## LiNd5Se8 (space group I-4)
r2SCAN+rVV10 results
cell volume per atom: 24.9 A^3/atom

## AcCCl (space group C2/m)
r2SCAN+rVV10 results
shortest C–C distance: 1.33 Å
minimum actinium–carbon bond distance d_min: 2.60 Å
minimum actinium–chlorine bond distance d_min: 2.99 Å

## CaLaIr2Al (space group Imm2)
DFT-r2SCAN results
L* value: 73
a*: 3
CIELAB b*: 2
chroma in the CIE L*a*b* colour space: 4

## Ag2BaSbTe4 (space group I222), antimony-121 Mössbauer spectra
r2SCAN+rVV10 results
Sb Mössbauer isomer shift with respect to InSb: -4.76 mm/s
quadrupole coupling eQV_zz at the Sb site: -0.59 mm/s
zz component of the Sb electric-field-gradient tensor in its principal axis system: 1.34 ×10²¹ V/m²
EFG asymmetry parameter η at the Sb site: 0.23

## Al3Mn4V2 (space group P-3m1)
DFT-r2SCAN results
elastic constant C11: 232 GPa
elastic constant C12: 59.9 GPa
elastic constant C13: 21.2 GPa
elastic constant C33: 261 GPa
elastic constant C44: 57.1 GPa
elastic constant C14: 43.8 GPa

## BaO6PuTi2 (space group P4/mmm)
r2SCAN+U results
barium 5p occupation number per atom: 5.9
centroid of the occupied Ba 5p PDOS (EF = 0): -13.74 eV
plutonium 6d occupation number per atom: 1.0
centroid of the occupied Pu 6d PDOS (EF = 0): -6.06 eV
plutonium 5f occupation number per atom: 5.3
centroid of the occupied Pu 5f PDOS (EF = 0): -2.19 eV

## silver(III) fluoride (space group P6_122)
DFT-r2SCAN results
K/G: 2.58
compressional wave velocity: 3.41 km s⁻¹
transverse sound velocity: 1.72 km s⁻¹
Debye-averaged speed of sound: 1.93 km s⁻¹
ΘD: 238 K
minimum lattice thermal conductivity κ_min: 0.65 W/m-K

## Li3O6Ru2 (space group C2/m)
DFT-r2SCAN results
energy separation to the next valence band of the same spin: 0.37 eV

## Ge2IrNiSr2 (space group Ibam)
r2SCAN+rVV10 results
remark: metallic, and in good metals electrons carry most of the heat
K/G: 1.26
compressional wave velocity: 3.26 km s⁻¹
transverse sound velocity: 2.02 km s⁻¹
Debye-averaged speed of sound: 2.23 km s⁻¹
ΘD: 230 K
minimum lattice thermal conductivity κ_min: 0.49 W/m-K

## Ir2MoIn (space group P4/mmm)
DFT-r2SCAN results
reflectivity (450 nm): 51 %
reflectivity (550 nm): 59 %
reflectivity (633 nm): 59 %
reflectivity (650 nm): 60 %

## B24K3Lu (space group Amm2)
DFT-r2SCAN results
reflectivity (450 nm): 24 %
reflectivity (550 nm): 20 %
reflectivity (633 nm): 15 %
reflectivity (650 nm): 13 %

## Hf2AuZn6 (space group P-3m1)
DFT-r2SCAN results
reflectivity (450 nm): 49 %
reflectivity (550 nm): 55 %
reflectivity (633 nm): 56 %
reflectivity (650 nm): 56 %

## AgLa3SiTe7 (space group P6_3)
r2SCAN+rVV10 results
effective mass of conduction electrons within the a–b plane: 0.71 m_e
me* along c: 0.45 m_e

## PtRh4Ru4 (space group I4/mmm)
DFT-r2SCAN results
cell volume per atom: 13.8 A^3/atom

## IrNbTiV (space group F-43m)
DFT-r2SCAN results
D(EF): 0.61 per eV per atom

## Ba2Ga2Mg (space group C2/m)
DFT-r2SCAN results
bare intraband plasma frequency ħω_p: 2.14 eV
smallest principal Drude plasma energy ħω_p: 1.80 eV
lowest plasmon excitation energy: 9.95 eV
αs (opaque sample): 48 %
T_vis of a 10 nm film: 27 %
spectral width of the hyperbolic regime: 0.00 eV